Calculated properties

formula  case  theory  remark  result
Al(111) (clean surface)  surface Al atom (bonded to 9 Al, and to O of the adsorbate; level with the adsorbate-free surface's top heavy atom; one of 2 alike) beside reacted Mo(CO)6 (split into C6MoO5 (on Al) and O (on Al)), coverage 0.91 per nm²  r2SCAN ΔSCF on r2SCAN+rVV10 geometries  its lab check passed, but had no case like this; other products may be lower  Al 2p3/2 binding energy (referenced to the Fermi level, calibrated to one measured line) 73.08 eV; Al 2p3/2 relative binding energy (substrate line set to zero) 0.43 eV; initial-state contribution to the Al 2p3/2 core-level shift relative to the substrate peak 0.31 eV; final-state contribution to the Al 2p3/2 core-level shift relative to the substrate peak 0.12 eV
AlN(0001), with three F for every four top Al atoms  surface Al atom (bonded to 3 N, and to Cl of the adsorbate; 1.7 Å below the adsorbate-free surface's top heavy atom; one of 2 alike) beside intact adsorbed ZrCl4, coverage 1.00 per nm²  r2SCAN ΔSCF on r2SCAN+rVV10 geometries  its lab check passed, but had no case like this; the slab has an unscreened polarization field; the slab's own field lowers the top's lines by roughly 0.55 eV against the substrate's; its calibration, in a metal, may not carry over; a bond of the surface opens  Al 2p3/2 core-level binding energy (CLBE, from the surface's pre-adsorption vacuum level, aligned to one measured peak) 80.34 eV
clean α-Al₂O₃(0001)  surface Al atom (bonded to 3 O, and to Cl of the adsorbate; 0.4 Å above the adsorbate-free surface's top heavy atom; one of 3 alike) beside intact adsorbed GaCl3, coverage 0.73 per nm²  r2SCAN ΔSCF on r2SCAN+rVV10 geometries  its lab check passed, but had no case like this; its calibration, in a metal, may not carry over  Al 2p3/2 core-level binding energy (CLBE, from the surface's pre-adsorption vacuum level, aligned to one measured peak) 79.11 eV